At the ωB97X-D3(BJ) level, the gas-phase oxidative addition IrCp + HI → IrHCpI shows an atomic charge of Ir in the first reactant from Hirshfeld population analysis of 0.05 e, a R_I–H (reacting bond in reactant 2) of 1.61 Å, a Mayer bond order of the second reactant's reacting iodine–hydrogen bond of 0.99 and a q(I) (Hirshfeld, second reactant) of -0.06 e.
According to ωB97X-D3(BJ), IrCl(CO)₃ + SiH₂Cl₂ → Ir(SiH₂Cl)Cl₂(CO)₃ (gas phase, oxidative addition) has an atomic charge of Ir in the first reactant from Hirshfeld population analysis of 0.00 e, a R_Si–Cl (reacting bond in reactant 2) of 2.04 Å, a Mayer bond order of the second reactant's reacting silicon–chlorine bond of 1.18 and a q(Si) (Hirshfeld, second reactant) of 0.35 e.
According to ωB97X-D3(BJ), the gas-phase oxidative addition Ir(hfac)(CO) + HI → IrH(hfac)I(CO) (hfac: hexafluoroacetylacetonate) has an atomic charge of Ir in the first reactant from Hirshfeld population analysis of 0.16 e, a R_I–H (reacting bond in reactant 2) of 1.61 Å, a Mayer bond order of the second reactant's reacting iodine–hydrogen bond of 0.99 and a q(I) (Hirshfeld, second reactant) of -0.06 e.